Calculated properties

A surface Hf atom (bonded to 6 O and H, and to C of the adsorbate; 1.8 Å below the adsorbate-free surface's top heavy atom) beside intact adsorbed AlMe2(OiPr) on hydroxyl-covered monoclinic HfO₂(-111) with OH densities of 2.3 nm⁻² (terminal) and 2.3 nm⁻² (bridging) (adsorption density 0.76 nm⁻²) was studied in r2SCAN ΔSCF on r2SCAN+rVV10 geometries (remark: its lab check passed, but had no case like this; less sure for a transition metal in a compound), where its core-level Hf 4f7/2 binding-energy shift (relative to the substrate's own line) equals 0.09 eV, its initial-state part of the Hf 4f7/2 shift (relative to the substrate's own line) equals 0.07 eV and its final-state (screening) part of the Hf 4f7/2 shift (relative to the substrate's own line) equals 0.02 eV.